Calculated properties

| crystal | space group | case | functional | density of states N(E) averaged over approximately EF ± 0.4 eV [states/eV per atom] |
|---|---|---|---|---|
| TaMoN2 | P-3m1 | neutral C interstitial, 36-atom cell | GGA-PBEsol | 0.365 |
| hafnium tantalum carbide Hf2Ta3C5 | R-3m, no. 166 | point defect O_{C} (site 2 of 3), with 6.67% oxygen | rev-vdW-DF2 | 0.251 |